PBE0@PBE predicts that InGa4AlN6 (P3m1) (under uniaxial strain of -2% in the [0001] direction) has a calculated min. direct gap of 3.055 eV.

r²SCAN+rVV10 predicts that Al2SeS (R3m) (pressurized to 3 GPa) has a calculated band-gap energy of 1.3 eV.

DFT-r2SCAN predicts that a two-dimensional (2D) nanosheet of W2SSe3 has an effective mass of electrons of 0.33 m₀.

PBE+D3(BJ) gives Te-I (under uniaxial strain of +2.4% in the [0001] direction) an average lateral strain of -1.132 %.

WC gives a two-dimensional (2D) nanosheet of TaMoSe3Te (+1% in-plane biaxial strain) a DOS within ~0.2 eV of E_F of 0.540 states/eV per atom.

optB88-vdW gives SnSi2Ge3 (Imm2) (+1% uniaxial strain along [001], other dimensions held) an energy difference ΔE with respect to the unstrained lattice of 0.764 meV atom⁻¹ and a uniaxial tensile stress (negative in compression) of 0.972 GPa.

DFT-PBEsol gives Mg2SiO4 (Fd-3m) a lattice constant a of 8.098 Å, a ρ of 3.519 g/cm^3, an avg. NN distance r_NN of 1.791 Å, a shortest Mg–X distance (X in the first shell) of 2.068 Å and a d_max from Mg to its first coordination shell of 2.068 Å. When it is measured, a = 8.076 Å (γ (spinel), 300 K, X-ray diffraction) and the density is 3.56 g/cm³ (ringwoodite).

HSE03 gives NaLiO8Cl2 (Amm2) a calculated band-gap energy of 7.1 eV.

DFT-PBEsol gives CoCuGe2 (Pnnm) (at the lattice parameters of IrCuGe2) a DOS within ~0.2 eV of E_F of 0.603 states/eV per atom.

GW (G₀W₀@PBE) gives GeSiO4 (Cmmm) a calculated band-gap energy of 5.1 eV.

PBE+D3(BJ) predicts that TaReS3Se (P3m1) has a cell volume per atom of 18 Å^3/atom.

DFT (LDA) gives tetragonal BiOBr (P4/nmm) a harmonic mean of the directional hole effective masses of 1.016 m₀.